Calculated properties

1. MgZnSe2 in No. 115, Li atom occupying a Zn lattice site, an ordered alloy, in the growth that favours it most, with chemical potentials relative to the elements of -2.1 eV for Li and -1.59 eV for Zn: r2SCAN+rVV10 with HSE06 band edges (remark: not checked against measurements) E_f(q = +1, E_F = E_VBM) 1.16 eV, E_f(q = -1, E_F = E_VBM) 1.63 eV, E_form (E_F at midgap) 0.16 eV
2. the gas-phase ligand exchange Rh(CH2CHCH2)(CO)2 + GeH4 → RhH(CO)2 + GeH3CH2CHCH2: ωB97X-D3(BJ) ΔS of reaction at 1 bar and 298 K 62.7 J/(mol K), ΔZPE_rxn -2.2 kJ mol⁻¹
3. gallium zinc oxide (amorphous, 1 Ga per 2 Zn), O atom (neighbours Ga at 1.86 Å (which has 4 O), Zn at 1.88 Å (4 O), Zn at 2.00 Å (4 O)), defect-free, quenched sample 2, 1 eV broadening, energy scale calibrated to ZnO's measured peak: LAK with a full core hole on r2SCAN geometries (remark: such values missed their lab check; a learned potential made the glass) oxygen K-edge XAS onset (0.25 Mb cross-section threshold) 532.00 eV, centroid energy of the O K-edge absorption spectrum between 528 and 548 eV 538.52 eV, oxygen K-edge absorption peak energy (1st of 2 peaks) 536.0 eV, photon energy of O K-edge absorption peak 2 of 2 543.5 eV
4. gas-phase reaction NbF5 + CH3SH → Nb(CH3S)F4 + HF: ωB97X-D3(BJ) ΔS of reaction at 1 bar and 298 K -12.0 J/(mol K), ΔZPE_rxn 0.5 kJ mol⁻¹
5. [Ni(C10H12N2O8)(OH)]³⁻(aq), octahedral, triplet, ligand bound by 2 amine N and 3 carboxyl O; ligand, in any protonation state: ethylenediaminetetraacetate: ωB97M-V/SMD//B3LYP-D4 with no outer waters minimum Wiberg bond order between Ni and a carboxyl O of the ligand 0.15, highest WBI among the bonds from Ni to the ligand's carboxyl O atoms 0.17, Wiberg bond index between Ni and the amine N of the ligand 0.16, nickel–hydroxo Wiberg bond order (WBO) 0.25
6. acetic acid molecule adsorbed on the bare (100) surface of NiO, coverage 0.73 per nm², intact: rev-vdW-DF2//r2SCAN+rVV10 (remark: not checked against measurements; no Hubbard U; at best metastable, as a reacted form is lower in r2SCAN+rVV10) E_ads (negative for stable adsorption) -1.07 eV
7. α-Al2O3 in No. 167, Ga atom occupying an Al lattice site next to a Zr atom occupying an Al lattice site, charge +1: r2SCAN q_Bader(O) averaged over 3 atoms 1.5 Å from the defect center -1.53 e, q_Bader(O) averaged over 3 atoms 2.8 Å from the defect center -1.56 e, q_Bader(O) averaged over 3 atoms 2.9 Å from the defect center -1.55 e, q_Bader(Al) averaged over 3 atoms 2.9 Å from the defect center 2.52 e, q_Bader(Al) averaged over 2 atoms 3.0 Å from the defect center 2.52 e
8. dipolar dissociation (DD) channel e⁻ + NbFCl4 → Cl⁻ + [NbFCl3]⁺ + e⁻ (gas phase): CCSD(T)//ωB97X-D3(BJ) (remark: not checked against measurements; some of this molecule's thresholds have a large triples correction) E_th (thermochemical, 0 K) 7.40 eV
9. amorphous In-Zn oxide (In:Zn = 1:1), O atom (bonded to 3 In and 1 Zn; to 4 In without the defect; 3.82 Å from the defect) at an O vacancy holding two H (charge +2; as one H on metal and a hydroxyl; the missing O was bonded to 3 In; nearest metals In at 1.9 Å, In at 2.3 Å, In at 2.7 Å, Zn at 3.3 Å and Zn at 3.4 Å): HSE06 on r2SCAN geometries (remark: such values missed their lab check; a learned potential made the glass; includes a lasting rearrangement of the glass) ¹⁷O quadrupolar coupling constant C_Q 5.64 MHz
10. Si in No. 227, interstitial Zn at the perfect 60° dislocation, Burgers vector 1/2⟨110⟩, line along ⟨110⟩, glide plane (111), core structure: glide set, with a 5/7 ring and its core atoms paired along the line, one defect per 15.4 Å of line: HSE06 on r2SCAN geometries (remark: the same calculation in r2SCAN missed its lab check) binding energy to the dislocation (positive = attractive) for a mid-gap Fermi level, charge state 0 at the core and +1 in the bulk 1.56 eV, E_b to the dislocation (q = +1, E_b > 0 attractive) 1.20 eV, E_b to the dislocation (q = 0, E_b > 0 attractive) 1.73 eV
11. bare θ-TaN(0001), ending in Ta, ordered monolayer of the phosphonic acid C8H19O3P (R-PO(OH)2 → RPO3H* + ½ H2, R = octyl), 3.84 molecules per nm², 2 per cell: optB88-vdW on rev-vdW-DF2 geometries (remark: not checked against measurements; noisy by about 0.05 eV) surface work function prior to functionalisation 5.26 eV
12. polar orthorhombic (Pca21) ZrO2 with Sn on 6.25% of the cation sites, (111) film at -2% biaxial strain, one quasi-random Zr30Sn2O64 cell, uniform polarization reversal with oxygen crossing the cation planes, through Pbcm: r2SCAN+rVV10 (remark: this method missed its lab check; real films switch at far lower fields) intrinsic coercive field from max. dE/dP along the path, forward switching 12.3 MV/cm, backward intrinsic coercive field (maximum-slope estimate from the switching path) 12.4 MV/cm
13. indium zinc oxide (amorphous, 1 In per 5 Zn), O atom (bonded to 2 In and 1 Zn; 3.64 Å from the defect) at interstitial H (charge +1; as a hydroxyl; nearest metals Zn at 2.3 Å, Zn at 2.4 Å, Zn at 2.8 Å, Zn at 2.8 Å and Zn at 2.8 Å): HSE06 on r2SCAN geometries (remark: such values missed their lab check; a learned potential made the glass) ¹⁷O quadrupolar coupling constant C_Q 5.89 MHz
14. (Li, Si)-codoped w-GaN with Li on 4.17% and Si on 8.33% of cation sites, stress-free, one quasi-random Ga42Si4Li2N48 cell, lowest unconstrained path found for polarization reversal in 48 formula units: LDA (remark: not checked against measurements) ΔE_sw (switching barrier) 109.9 meV per formula unit
15. monoclinic HfO2 in No. 14, Mg atom occupying a Hf lattice site next to a S atom occupying an O lattice site, charge -2, on the O site with 3 Hf at 2.04 to 2.14 Å, atom: S with 1 Mg at 2.32 Å, 4 Hf at 2.39 to 3.12 Å and 6 O at 2.74 to 2.94 Å, part of the defect: PBEsol ΔSCF on r2SCAN geometries (remark: such values missed their lab check, which had only other elements) S 2p binding energy minus that of sulfur substituting for oxygen in charge state 0 -0.74 eV
16. reactant-side complex (gas-phase oxidative addition, Co(CO)3 + CH4 → CoH(CH3)(CO)3), doublet: ωB97X-D3(BJ) S − S(separated reactants) at 298 K and 1 bar -108.5 J/(mol K), sum of Hirshfeld charges on the atoms of the first reactant -0.12 e, N_α − N_β on the first reactant fragment 0.95
17. ZnS in F-43m, O on S's site at the S core of the 30° Shockley partial, Burgers vector 1/6⟨112⟩, line along ⟨110⟩, glide plane (111), core structure: glide set, unreconstructed, one defect per 15.2 Å of line: HSE06 on r2SCAN geometries (remark: the same calculation in r2SCAN missed its lab check in Si) E_b to the dislocation (q = 0, E_b > 0 attractive) 0.71 eV
18. amorphous indium gallium zinc oxide with an atomic ratio of In:Ga:Zn = 1:3:2, Zn atom (bonded to 5 O; 2.54 Å from the defect) at interstitial H (charge +1; as a hydroxyl; nearest metals Ga at 2.3 Å, Zn at 2.4 Å, Zn at 2.5 Å, Zn at 2.7 Å and Ga at 2.9 Å): HSE06 on r2SCAN geometries (remark: such values missed their lab check; a learned potential made the glass; includes a lasting rearrangement of the glass) ⁶⁷Zn NQCC (C_Q) -16.7 MHz
19. free-standing (110) slab of tetragonal (P42/nmc) ZrO2 with 8 cation layers, indexed on a 3.6 × 3.6 × 5.2 Å cell, with 2 × (O replaced by 2 F) on each face per 26 Å² cell: LDA on r2SCAN+rVV10 geometries (remark: not checked against measurements; the bare film is only metastable; it may have no barrier to the lower form; only metastable) reaction energy relative to the bare film per O replaced by 2 F, consuming HF and releasing H2O (negative if favorable) -2.869 eV
20. C-for-Si substitution in the near-interface region of the SiO2/4H-SiC(1-100) stack, 1.3 Å into the 4H-SiC from interface 2, at a site bonded to 3 C + 1 O: TASK (remark: one site in one model; shallow levels aren't counted) q (stable for all E_F in the 4H-SiC gap) 0.00 e
21. fragmentation of surface-bound Ir(CH2CHCH2)3 into surface-bound Ir(CH2CHCH2)2 and CH2CHCH2 on the (211) face of iridium initially covered by 2.2 CH2CHCH2/nm², 1.82 nm² cell: harmonic transition-state theory on RPBE//rev-vdW-DF2 (remark: may be too fast, as any rise to the separated fragments isn't counted; the reactant is unbound in this method, so this means little) log10 k_fwd (s⁻¹) at 200 °C 13.0, log10 k_fwd (s⁻¹) at 300 °C 13.1, log10 k_fwd (s⁻¹) at 400 °C 13.1
22. bare (100) surface of MgO, ordered monolayer of the carboxylic acid C5H10O2 (R-COOH → RCOO* + H*, R = butyl, H* on a surface anion): BEEF-vdW on rev-vdW-DF2 geometries (remark: this kind of calculation missed its lab check) grafting density σ with minimum energy per molecule (σ = 3.25, 3.79 or 4.55) 4.55 molecules/nm²
23. TiN(111)/o-Hf0.5Zr0.5O2/TiN(111) capacitor with 5.6 excess O atoms/nm², O atom (bonded to 2 Hf at 1.99 to 2.11 Å and 2 Zr at 2.14 to 2.82 Å; 3.3 Å from the defect's centre; 3.9 Å into the orthorhombic Hf0.5Zr0.5O2 from the electrode's outer plane that the polarization points towards) at N on O's site (1.5 Å outside the electrode's outer plane that the polarization points towards) in a stack: LAK ΔSCF on r2SCAN geometries (remark: atoms' shifts narrowly missed their lab check; one small model of the interface; the oxide has a head-to-head domain wall; the oxide's binding energies are probably too high) O 1s XPS peak position in binding energy (E_F = 0, calibrated to one measured peak) 531.45 eV
24. Rh atom dissolved interstitially in amorphous SiBCN with 8% H content, charge 0, mean over cells: r2SCAN+rVV10 on r2SCAN geometries (remark: not checked against measurements; the glass is a bond-switching model; the guest binds to a flaw of the glass in some cells; charge or spin leaves the guest in some cells; may be too low, as a lower state was found) migration barrier over 10 Å from the lowest-energy site 2.76 eV
25. indium gallium oxide (amorphous, 3 In per 1 Ga), In atom (bonded to 6 O at 2.11 to 2.45 Å), defect-free, quenched sample 6: LAK on r2SCAN geometries (remark: such values missed their lab check, which had only other elements; a learned potential made the glass) ¹¹⁵In NMR quadrupolar coupling parameter C_Q 190 MHz
26. 2H-MoS2 in No. 194, O atom occupying a S lattice site next to a Se atom occupying a S lattice site, 2H polytype, at the measured lattice, charge 0, C1 symmetry, local vibrational mode: the 2nd highest of 4: r2SCAN (remark: may lie within the host's longitudinal optical band) fractional contribution of the defect's oxygen atom to the kinetic energy of the mode 0.87, fraction of the mode's kinetic energy on a Mo atom 2.06 Å from the defect's O atom (larger fraction of 2 such atoms) 0.04, kinetic energy fraction of the mode localized on the smaller contributor of the 2 Mo neighbors at 2.06 Å from the defect O 0.04, kinetic energy fraction of the mode localized on a Mo neighbor at 2.07 Å from the defect O 0.02, vibration angle of the defect's O atom with respect to the c-axis 90 deg
27. clean (100) surface of TiN, F atom (in F5W; bonded to W, and to Ti of the surface; one of 4 alike) of the adsorbed product of the step WF6 → WF5* + F*, coverage 0.86 per nm²: r2SCAN+rVV10 (remark: the program warned about the relaxation's electronic state; the product may have lower forms) fluorine–tungsten bond length 2.03 Å, bond length between adsorbate F and surface Ti 2.07 Å, perpendicular height above the outermost heavy atom of the adsorbate-free substrate 2.0 Å
28. outward diffusion of N at the Si/Ti-terminated C54-TiSi2(131) surface, axes a < b < c, the most weakly bound atom of an adsorbed layer of 9.5 N atoms/nm² (7 per cell), with the others left on the surface, from its most stable site up to 2.15 Å deep to that on the surface: r2SCAN+rVV10 + harmonic transition-state theory on rescaled rev-vdW-DF2 geometries and vibrations (remark: not checked against measurements; the layer reconstructs the surface, and other reconstructions may be lower; a lower route may have been missed) decadic logarithm of the 200 °C rate coefficient in s⁻¹ -11.2, decadic logarithm of the 300 °C rate coefficient in s⁻¹ -7.0, decadic logarithm of the 400 °C rate coefficient in s⁻¹ -4.0
29. AlH(CH3)Cl on the Al/Cu-terminated η2-CuAl(001) surface, with a the longest and b the shortest cell axis: detailed balance with unit sticking on r2SCAN+rVV10//rev-vdW-DF2 (remark: the same calculation in rev-vdW-DF2 missed its lab check on binding energies) log₁₀ of the desorption rate coefficient in s⁻¹ at 200 °C -5.7, log₁₀ of the desorption rate coefficient in s⁻¹ at 300 °C -1.7, log₁₀ of the desorption rate coefficient in s⁻¹ at 400 °C 1.1
30. In_As near the HfO2/In-terminated InAs(001) interface, 5.0 Å into the InAs from interface 2, the lower cation-terminated (001) face of InAs against HfO2, at a site bonded to 4 In, Fermi level at the VBM of InAs, against tetragonal In and grey As: HISS (remark: one site in one model; a hybrid's energy for a metal is a doubtful reference; not checked against measurements) ΔH_f (q = +2) 2.40 eV, ΔH_f (q = +1) 2.39 eV, ΔH_f (q = 0) 2.66 eV, ΔH_f (q = -1) 3.21 eV, ΔH_f (q = -2) 4.12 eV
31. the product complex of the gas-phase ligand exchange MoH3Cl2 + SiH4 → MoH4Cl + SiH3Cl, doublet: r2SCAN-D4//ωB97X-D3(BJ) (remark: not checked against measurements) H − H(separated reactants) at 298 K -11.6 kJ mol⁻¹
32. the aqueous equilibrium [V(H2O)6]³⁺ + NH2OH ⇌ [V(NH2OH)(H2O)5]³⁺ + H2O, ligand, in any protonation state: hydroxylamine: r2SCAN-D4/SMD//B3LYP-D4 with 12 explicit outer waters (remark: the same calculation in ωB97M-V/SMD missed its lab check; the method's mean absolute error on like measurements is 2.9 log units) log stability constant (log₁₀ K) at 25 °C 4.9